DFT results

* Cu$_2$AgCo [C2/m, #12]: MACE-MPA-0 (machine-learned potential) (remark: without LO-TO splitting) highest Γ-point phonon frequency 219 cm⁻¹
* ordered Mg$_{0.5}$Zn$_{0.5}$O [Pmn2$_1$, #31], (001) biaxial strain, ε = +1%: GGA-PBEsol (remark: without LO-TO splitting) highest Γ-point phonon frequency 577 cm⁻¹
* Cs2Ga2SO3 [R-3m]: SevenNet-0 (machine-learned potential) (remark: without LO-TO splitting) highest Γ-point phonon frequency 819 cm⁻¹
* NbTaN [P4/nmm, #129]: GGA-PBEsol (remark: without LO-TO splitting) highest Γ-point phonon frequency 586 cm⁻¹
* WVC2 [Pmm2]: PET-OMat-S (machine-learned potential) (remark: without LO-TO splitting) highest Γ-point phonon frequency 643 cm⁻¹
* WSnS$_2$Se$_2$ [P3m1, #156]: rVV10 (remark: without LO-TO splitting) highest Γ-point phonon frequency 328 cm⁻¹
* δ-SnAu, (11-20) biaxial strain, ε = -4.5%: PET-MAD-S 1.6 (machine-learned potential) (remark: without LO-TO splitting) highest Γ-point phonon frequency 204 cm⁻¹
* InNaO$_2$ [R-3m, #166]: MACE-MPA-0 (machine-learned potential) (remark: without LO-TO splitting) highest Γ-point phonon frequency 516 cm⁻¹
* HfGeO4 [I41/a], +1.5% uniaxial strain along [110]: SevenNet-0 (machine-learned potential) (remark: without LO-TO splitting) highest Γ-point phonon frequency 724 cm⁻¹
* D03 GaFe$_3$ [Fm-3m, #225], in the unit cell of Fe$_3$Si: MACE-MPA-0 (machine-learned potential) (remark: without LO-TO splitting) highest Γ-point phonon frequency 283 cm⁻¹
* TiHfBiNaO$_6$ [F-43m, #216]: MACE-MPA-0+D3(BJ) (machine-learned potential) (remark: without LO-TO splitting) highest Γ-point phonon frequency 880 cm⁻¹
* B$_2$NP [P-6m2, #187]: rev-vdW-DF2 (remark: without LO-TO splitting) highest Γ-point phonon frequency 1340 cm⁻¹
* Ga$_3$In$_2$NAs$_4$ [R3m, #160]: SevenNet-l3i5+D3(BJ) (machine-learned potential) (remark: without LO-TO splitting) highest Γ-point phonon frequency 457 cm⁻¹
* SnTiSr$_2$O$_6$ [I4/m, #87], [100] axis strained by +1.6%, remaining dimensions unchanged: rigid-ion Morse (force field) (remark: doubtful: this method may have relaxed the cell to another structure than the given one; without LO-TO splitting) highest Γ-point phonon frequency 851 cm⁻¹
* Al$_2$Ru [I4/mmm, #139], (001) in-plane biaxial strain of +1%, no out-of-plane cell relaxation: MACE-MPA-0 (machine-learned potential) (remark: without LO-TO splitting) highest Γ-point phonon frequency 406 cm⁻¹
* K3TaBi2O9 [P4/mmm]: PET-OMat-S (machine-learned potential) (remark: without LO-TO splitting) highest Γ-point phonon frequency 672 cm⁻¹